Compound & Space group & Case & Method & Remark & Defect formation energy [eV] \\
\hline
B20 CoSi & - & neutral B interstitial (B$_{\mathrm{i}}$), 32-atom supercell, Co-rich conditions & GGA-PBEsol & doubtful: it includes the strain energy of another functional's geometry & 2.94 \\
hexagonal TaMoSe$_{4}$ & P-6m2, hexagonal & neutral Se antisite on the Ta site (Se$_{\mathrm{Ta}}$), pure-element reservoirs, 24-atom supercell & rev-vdW-DF2 & doubtful: it includes the strain energy of another functional's geometry & 3.87 \\
CuAl2-type CrSb$_{2}$ & I4/mcm, tetragonal & neutral Sb antisite on the Cr site (Sb$_{\mathrm{Cr}}$), 24-atom supercell, Cr-rich conditions & GGA-PBEsol & - & 1.72 \\
B20 PtAl & P2$_{1}$3, cubic & neutral Al antisite on the Pt site (Al$_{\mathrm{Pt}}$), 32-atom supercell, Pt-rich conditions & r²SCAN & doubtful: it includes the strain energy of another functional's geometry & 4.13 \\
tetragonal YGaAl$_{2}$N$_{4}$ & P-42m, tetragonal & neutral Ga antisite on the Al site (Ga$_{\mathrm{Al}}$), pure-element reservoirs, 32-atom supercell & GGA-PBE & - & 1.72 \\
monoclinic ordered Ge$_{1.5}$Si$_{1.5}$N$_{4}$ & C2, monoclinic & neutral Ge vacancy (V$_{\mathrm{Ge}}$) (site 1 of 2), pure-element reservoirs, 28-atom supercell & AM05 & doubtful: it includes the strain energy of another functional's geometry & 8.36 \\
Mo2SSe3 & P-3m1 & neutral S vacancy, 36-atom cell, from the pure elements & PBE+D3(BJ) & - & 3.50 \\
monoclinic Ge$_{4}$SSe$_{2}$Te & Pm, monoclinic & neutral S antisite on the Se site (S$_{\mathrm{Se}}$) (site 1 of 2), pure-element reservoirs, 32-atom supercell & PET-OMAD-S (machine-learned potential) & doubtful: it includes the strain energy of another functional's geometry & -0.05 \\